{"formula": "tokyoite (Ba2MnV2O8(OH))", "xc": "r2SCAN+U", "density [g cm⁻³]": 4.66, "energy above the lowest-energy combination of other phases [meV per atom]": -21}
{"formula": "FeCo2B", "sg": "Pnma, #62", "xc": "r2SCAN", "B_0 [GPa]": 233}
{"formula": "ZnCrF6", "sg": "R-3", "xc": "r2SCAN+U", "elastic shear modulus [GPa]": 31, "tensile modulus [GPa]": 70}
{"formula": "La2NI", "sg": "P63/mmc, #194", "xc": "r2SCAN", "volume [Å3/atom]": 25.5}
{"formula": "BaTiTeO6", "sg": "P312, #149", "xc": "r2SCAN", "B_0 [GPa]": 97}
{"formula": "Ni2IO6", "sg": "C2, #5", "xc": "r2SCAN+U", "highest magnetic moment on any atom [Bohr magnetons]": 1.72, "μ_0M_s [T]": 0.00}
{"formula": "scheelite-type zirconium orthogermanate", "xc": "r2SCAN, of the electrons alone, at long wavelengths", "birefringence Δn": 0.059, "refractive index": 2.131}
{"formula": "β-SrSi2", "sg": "I41/amd", "xc": "r2SCAN", "fully quasi-harmonic mean linear thermal expansivity at T = 300 K computed with r2SCAN [10⁻⁶/K]": 17.5, "r²SCAN fraction of the positive part of CTE(300 K) compensated by modes with γ_i < 0 [%]": 0.00}
{"formula": "scheelite-type CaMoO4", "sg": "I41/a", "xc": "MPB, on r2SCAN with the gap of HSE06", "short-wavelength limit of anomalous group-velocity dispersion in a waveguide [nm]": 633}
{"formula": "ZnNi3B4O10", "sg": "P1, #1", "xc": "Meep, on r2SCAN+U with the gap of HSE06", "WGP extinction ratio at 365 nm [dB]": 0.0, "transmittance of the wire-grid polariser at a wavelength of 365 nm [%]": 96}
{"formula": "HgBi2 (0001)", "sg": "P-3m1, #164", "xc": "PBEsol", "remark": "perhaps lowered by a distortion", "surface formation energy [J m-2]": 0.35}
{"formula": "Ba4Zr3TiO12", "sg": "P4/mmm, #123", "xc": "r2SCAN", "density [g cm⁻³]": 6.14, "energy above the lowest-energy combination of other phases [meV per atom]": 12, "cohesive energy E_c [eV/atom]": 6.74}